Within HSE06 on r²SCAN geometries, an O atom (bonded to 1 In, 1 Ga and 1 Zn; 3.41 Å from the defect) at interstitial H (charge -1; as a hydroxyl; nearest metals Zn at 2.4 Å, Zn at 2.5 Å, Ga at 2.5 Å, Zn at 2.9 Å and Zn at 3.1 Å) in amorphous InGaZnO₄ cooled from the melt at 270 K/ps (remark: such values missed their lab check; a learned potential made the glass; metals trap two of the electrons, and in HSE06 such forms are almost never as stable as charge +1) is found to have a quadrupole coupling C_Q of ¹⁷O of 4.70 MHz.